Q: What does rVV10 give for Ge8S2Se3Te3 (space group Pm)?
A: The lattice constant a is 8.984 Å, the lattice constant b is 4.040 Å and the lattice constant c is 11.66 Å.

Q: What does DFT (r2SCAN) give for a lithium-on-platinum substitution (Li_Pt) (site 2 of 3) in AgPt₃Au₂ (space group C2) (Li doping level: 8.33%)?
A: The lattice constant a is 4.920 Å, the lattice constant b is 8.560 Å, the lattice constant c is 4.874 Å, the mean distance from the doped site to its 12 nearest neighbours is 2.813 Å and the change in volume per atom is -0.638 %.